crystal	space group	case	theory	result
Sc2Pd3Al3	P-4m2	+0.75% biaxial strain in the (001) plane	DFT (PBEsol)	lattice parameter a 3.944 Å; c-axis length 8.346 Å; density ρ 6.270 g/cm3; nearest-neighbor distance averaged over all atoms 2.789 Å; smallest first-neighbour distance of scandium 2.789 Å; longest Sc–X distance (X = first-shell neighbor) 2.908 Å
β-SrSi2	I41/amd	+1.5% biaxial strain in the (001) plane, other dimensions held	DFT (PBEsol)	nearest-neighbor distance averaged over all atoms 2.617 Å; smallest first-neighbour distance of silicon 2.333 Å; longest Si–X distance (X = first-shell neighbor) 2.491 Å
AgFe6Pt	P4/mmm, No. 123	-	vdW-DF-cx	density of states N(E) averaged over approximately EF ± 0.2 eV 1.042 states/eV per atom; electron spin polarization in an energy window around EF -62.49 %; maximum local spin moment 2.617 Bohr magnetons
tetragonal perovskite O3PbTi	-	-	DFT (PBE)	computed minimum direct band gap 2.888 eV